First-principles data

Compound  System  Functional  Remark  εF − εv [eV]  Blue shift of the absorption edge [eV]  Electron optical effective mass [m₀]  Unscreened plasma frequency [eV]
Pmc2₁ MgZnO₂ with an Si-for-Zn substitution level of 3.12% (6.6×10²⁰ cm⁻³)  neutral dopants arranged periodically in an ordered alloy, fixed undoped r2SCAN cell, without spin-orbit interaction  r2SCAN  the same calculation in HSE06 missed its lab check  3.657  1.012  0.508  1.90